formula  space group  case  functional  remark  result
Fr2KYBr6  Fm-3m  (110) surface, 8.2 Å film  r2SCAN meta-GGA  -  valence band maximum below the vacuum level 6.46 eV
cubic Hf₃ZrPd₄Cu₄In₄  #215  -  DFT (PBEsol)  -  electronic DOS in a window of about ±0.4 eV centered on the Fermi energy 0.408 states/eV per atom; mixing energy relative to ZrPdCuIn and HfPdCuIn in the F-43m structure -0.453 meV/atom
monoclinic Nb₂W₂S₅Se₃  #6  tellurium substitutional on selenium (Te_Se) (site 1 of 3), 1 in 6  TM  doubtful: it includes the strain energy of another functional's geometry  energy of substitution 0.82 eV
rhombohedral Hf₃S₂SeTe₃  #146  2D form, 1 layer  HSEsol  doubtful  valence band maximum below the vacuum level 5.08 eV
rhombohedral Ba₂PdAu₆Si  #166  (10-10) slab, 7.6 Å film  HSE06 hybrid DFT  -  electronic DOS in a window of about ±0.2 eV centered on the Fermi energy 0.228 states/eV per atom
monoclinic Zn₆STe₅  #6  -  HSE06 hybrid DFT  -  computed width of the largest electronic gap close to EF 1.748 eV; computed occupied-unoccupied gap 1.748 eV
rhombohedral Pd₃AuSn₂Sb₆  #148  neutral palladium-on-tin antisite (Pd_Sn), 24-atom cell, from the pure elements  MS0  doubtful: it includes the strain energy of another functional's geometry  formation enthalpy 0.75 eV
rhombohedral RuIr₂Co₂  #166  (10-11) slab, 9.1 Å film  r2SCAN meta-GGA  -  E_vac − EF 4.91 eV
monoclinic Au₂Ag₁₂In₅  #12  (100) slab, 13.1 Å film  DFT (PBEsol)  -  specific surface energy 0.85 J m⁻²
hexagonal CaAu₂Al  #194  -  WC  -  electronic DOS in a window of about ±0.4 eV centered on the Fermi energy 0.388 states/eV per atom
cubic RuPt₇Al₈  #221  -  v2-sregTM  doubtful  R(589 nm) 44.12 %; index of refraction at 589 nm 2.054; k at 589 nm 2.318
spinel cadmium indate  #227  -  HSE06 hybrid DFT  -  computed width of the largest electronic gap close to EF 2.555 eV; computed occupied-unoccupied gap 2.555 eV
orthorhombic manganese tungstate (MnWO₄)  #63  neutral oxygen vacancy (V_O) (3-fold site), 36-atom cell, from the pure elements  r2SCAN meta-GGA  not the ground state  formation enthalpy 5.59 eV
tetragonal ordered Sr₄As₀.₅P₂.₅  #82  -  DFT (PBEsol)  -  electronic DOS in a window of about ±0.4 eV centered on the Fermi energy 0.837 states/eV per atom
RuIr6Ga  P4/mmm  Ag substituting for Ru, 1 in 4  DFT (PBEsol)  -  electronic DOS in a window of about ±0.4 eV centered on the Fermi energy 0.812 states/eV per atom
beta-selenium dioxide  -  tin substitutional on selenium (Sn_Se) (site 1 of 2), 1 in 16  r²SCAN+D3(BJ)-ATM  -  computed width of the largest electronic gap close to EF 3.225 eV; computed occupied-unoccupied gap 3.225 eV
monoclinic Ir₂Sb₂TeS  #4  -  MS2  doubtful  me* 0.87 mₑ
hexagonal ZrAgCu  #187  scandium substitutional on zirconium (Sc_Zr), 1 in 12  r²SCAN+SOC  -  electronic DOS in a window of about ±0.4 eV centered on the Fermi energy 0.639 states/eV per atom
tetragonal Hf₅NbRh₄  #123  -  r2SCAN meta-GGA  -  ΔHf -0.72 eV/atom
RbSnCl3  Amm2  (010) surface, 15.2 Å film  PBEsol+D3  doubtful: the cells may differ in a second way, such as a distortion that only some of them made, so their differences needn't come from the stated change  conduction band minimum below the vacuum level 3.10 eV
Ti3CoSi2  Pnnm  (100) surface, 12.6 Å film  DFT (PBEsol)  -  electronic DOS in a window of about ±0.2 eV centered on the Fermi energy 0.750 states/eV per atom; spin polarization near the Fermi level 0.11 %; largest single-site spin moment (m_max) 0.762 μB
Sr2YS3  P-3m1  -  DFT (PBEsol)  -  volume per atom 24.0 Å³/atom
hexagonal CsVI₃  #194  neutral native vanadium interstitial, 30-atom cell  r²SCAN+D3(BJ)  not the ground state  total magnetic moment per cell 17 μB; largest single-site spin moment (m_max) 2.791 μB
In3GaAl2AsP5  Cm  -  r2SCAN meta-GGA  -  mh* (harmonic average over directions) 0.251 mₑ; mixing energy relative to In₃GaAl₂As₆ and In₃GaAl₂P₆ in the Cm structure 7.347 meV/atom